PBEsol run on TaNbB2 (space group Amm2, orthorhombic) finished: S-wave velocity of the polycrystalline material = 4.493 km s⁻¹, ΘD (elastic) = 660.9 K
PET-OMat-S (machine-learned potential) run on HfTaB4 (space group Immm) finished: S-wave velocity of the polycrystalline material = 4.416 km s⁻¹, ΘD (elastic) = 682.2 K
MACE-MPA-0 (machine-learned potential) run on Pt3ZnNi2 (space group C2/m) finished: S-wave velocity of the polycrystalline material = 2.182 km s⁻¹, ΘD (elastic) = 304.4 K
Stillinger-Weber (force field) run on Cd9Zn2HgS12 (space group Cm) finished: S-wave velocity of the polycrystalline material = 2.758 km s⁻¹, ΘD (elastic) = 316.3 K
PET-OMAD-S (machine-learned potential) run on Cu4BiSb3S8 (space group Pm) finished: S-wave velocity of the polycrystalline material = 2.198 km s⁻¹, ΘD (elastic) = 268.1 K
PET-MAD-S 1.6+D3(BJ) (machine-learned potential) run on Hf3ZrSi4S4 (space group I4mm) finished: S-wave velocity of the polycrystalline material = 3.547 km s⁻¹, ΘD (elastic) = 459.8 K
PET-OMat-S (machine-learned potential) run on VMoCoNi3 (space group C2) finished: S-wave velocity of the polycrystalline material = 3.102 km s⁻¹, ΘD (elastic) = 454.4 K
PET-OMAD-S (machine-learned potential) run on HgMg3Zn2S4Se2 (space group Cm) finished: S-wave velocity of the polycrystalline material = 1.704 km s⁻¹, ΘD (elastic) = 202.4 K
PET-OMat-S (machine-learned potential) run on Ga3In2AsSb4 (space group Cm) finished: S-wave velocity of the polycrystalline material = 2.130 km s⁻¹, ΘD (elastic) = 224.1 K
PET-OMat-S (machine-learned potential) run on Sr4H4Br3Cl (space group I4mm, tetragonal) finished: S-wave velocity of the polycrystalline material = 2.168 km s⁻¹, ΘD (elastic) = 256.1 K
PET-OMAD-S (machine-learned potential) run on TaNb4VN6 (space group Amm2, orthorhombic) finished: S-wave velocity of the polycrystalline material = 4.308 km s⁻¹, ΘD (elastic) = 658.7 K
MACE-MPA-0 (machine-learned potential) run on SrLaSn8 (space group Amm2, orthorhombic) finished: S-wave velocity of the polycrystalline material = 1.618 km s⁻¹, ΘD (elastic) = 176.3 K